{"formula": "WN", "sg": "#221", "case": "Ca(i) diffusion", "xc": "r2SCAN", "net atomic charge of Ca from Bader analysis, lowest-energy state [e]": 1.24, "magnetic moment of the calcium atom in the minimum-energy configuration [Bohr magnetons]": 0, "defect relaxation volume in the ground state [Å3]": 10.8, "shortest Ca–N interatomic distance in the most stable configuration [Å]": 2.17}
{"formula": "AlN", "case": "(Ga(Al)–C(N)) defect complex, charge 0, spin 1/2, about C1 symmetry, nucleus: N with 4 Al at 1.89 to 1.92 Å, 3.01 Å from the atom with the most spin", "xc": "DD-PBE0 on HSE06 geometries", "isotropic hyperfine parameter A_iso of ¹⁴N [MHz]": 6.83, "axial part b of the ¹⁴N hyperfine interaction (A∥ = a_iso + 2b) [MHz]": 3.20, "¹⁴N quadrupole coupling constant e²qQ/h [MHz]": 0.32, "Voronoi atomic spin population ρ [electrons]": 0.058}